First-principles data

formula & symmetry & theory & remark & energy of mixing from Mo3As and Mo3Sb in the Pm-3n structure [meV/atom] \\
\hline
ordered Mo3Sb0.5As0.5 & #200 & HSE12s & doubtful: it includes the strain energy of another functional's geometry & 24.62 \\